First-principles data

An O atom (bonded to 3 In and 1 Zn at 1.99 to 2.19 Å) in low-density a-InGaZnO4 model with ρ = 4.75 g·cm⁻³ (defect-free, melt-quenched sample 6) was studied in HSE06 on r2SCAN geometries (remark: such values missed their lab check; a learned potential made the glass), where its ¹⁷O C_Q equals 2.80 MHz.